formula	system	functional	remark	adsorption energy (negative if bound) [eV]
Ir(C2H4)2(acac) adsorbed on the (211) facet of iridium precovered with 7.7 O per square nanometre	1.82 nm² cell, acac: acetylacetonate	r2SCAN+rVV10//rev-vdW-DF2	the same calculation in rev-vdW-DF2 missed its lab check on clean surfaces	-2.72
adsorbed NO on Ru(0001) bearing 0.6 preadsorbed 4-isopropyltoluene (p-cymene) molecules per nm²	1.59 nm² cell, cymene: p-cymene	RPBE//rev-vdW-DF2	the same calculation in rev-vdW-DF2 missed its lab check on clean surfaces	-2.27